Calculated properties

We ran r2SCAN on Cu5Au6Zn (space group Immm) and found that its ε2 at 3 eV excluding the intraband (Drude) term is 7.1 and its ε2 at 5 eV excluding the intraband (Drude) term is 4.8.
We ran r2SCAN on YNi4Al (space group Cmmm) and found that its ε2 at 3 eV excluding the intraband (Drude) term is 10 and its ε2 at 5 eV excluding the intraband (Drude) term is 6.2.
When Zr5Si3Bi (space group P63/mcm) is calculated with r2SCAN, the ε2 at 0.5 eV excluding the intraband (Drude) term is 47, the ε2 at 0.75 eV excluding the intraband (Drude) term is 40, the ε2 at 1 eV excluding the intraband (Drude) term is 35, the ε2 at 1.25 eV excluding the intraband (Drude) term is 28, the ε2 at 1.5 eV excluding the intraband (Drude) term is 28 and the ε2 at 2 eV excluding the intraband (Drude) term is 21.
We ran r²SCAN+rVV10 on BaSbF (space group P2_1/m) and found that its ε2 at 0.5 eV excluding the intraband (Drude) term is 6.1, its ε2 at 0.75 eV excluding the intraband (Drude) term is 18, its ε2 at 1 eV excluding the intraband (Drude) term is 18, its ε2 at 1.25 eV excluding the intraband (Drude) term is 14, its ε2 at 1.5 eV excluding the intraband (Drude) term is 14 and its ε2 at 2 eV excluding the intraband (Drude) term is 11.